Task: estimate the HSE12s result for Al4NAs2P (No. 160).
Answer: average volume per atom 18.8 Å^3/atom

Task: estimate the r²SCAN+D3(BJ) result for Ba5Ga (No. 123) (remark: doubtful: it includes the strain energy of another functional's geometry).
Answer: formation energy from the elements -0.11 eV atom⁻¹

Task: estimate the r2SCAN meta-GGA result for SrGeF6 (Fm-3m).
Answer: formation energy from the elements -3.30 eV atom⁻¹

Q: What does vdW-DF2 give for Hf3WO8 (No. 71)?
A: The electronic density of states near the Fermi level (within about 0.4 eV) is 0.514 states/eV per atom.

Task: estimate the DFT (PBEsol) result for Cs2MoO2S2 (C2/c) (-2.4% biaxial strain in the (001) plane) (remark: without LO-TO splitting).
Answer: highest Γ-point phonon frequency 872 cm-1

Q: What does SevenNet-l3i5 (machine-learned potential) give for HfZr2C3 (No. 156) (-0.8% isotropic strain within the (0001) plane)?
A: The lowest zone-centre optic mode frequency (negative when imaginary) is 70.80 cm-1.

Task: estimate the DFT (PBEsol) result for CoNi3Cu2 (No. 10).
Answer: bulk modulus 209 GPa

Q: What does AM05 give for TaAl (No. 71)?
A: The electronic density of states near the Fermi level (within about 0.2 eV) is 0.688 states/eV per atom and the Fermi velocity averaged over the Fermi surface is 4.722 10⁵ m/s.

Q: What does r2SCAN meta-GGA give for CoNi2Zn3 (P4/mmm)?
A: The average volume per atom is 11.5 Å^3/atom.

Task: estimate the MS-B86bl result for MgLaCu2 (No. 166).
Answer: average volume per atom 20.8 Å^3/atom

Q: What does LDA (VWN) give for CdI2-type silicon disulfide?
A: The calculated energy gap is 1.23 eV.

Q: What does PBEsol+DMFT give for W2Nb (No. 63)?
A: The calculated energy gap is 0.00 eV.